With GGA-PBEsol, we obtain for RhTi2C (11-20) [R-3m] (d_slab = 7.4 Å) an electronic density of states near the Fermi level (within about 0.2 eV) of 0.776 states/eV per atom.
Calculations on MnFe6Co7 [P2/m] with DFT-LDA yield an electronic density of states near the Fermi level (within about 0.4 eV) of 0.968 states/eV per atom, a spin polarization near the Fermi level of -46.05 % and a maximum local spin moment of 2.650 μB.